Task: estimate the RPBE result for interstitial carbon diffusion in nickel (Fm-3m) (ferromagnetic, highest transition state on the 3D diffusion path, C with 4 Ni neighbors).
Answer: lower local-mode energy ħω_⊥ of carbon transverse to the path (frozen host) 79 meV and vibrational quantum of C for the higher of two modes orthogonal to the reaction coordinate (rigid host) 79 meV

Task: estimate the r2SCAN result for carbon trapped by the silicon vacancy in titanium monosilicide (Pnma) (7 Ti and 2 Si around the carbon atom).
Answer: smallest ħω of the three localized C modes in a rigid host lattice 27 meV, second-lowest of the three local vibrational mode energies of C (host atoms fixed) 29 meV and highest of the three localised-mode energies of carbon (frozen host) 41 meV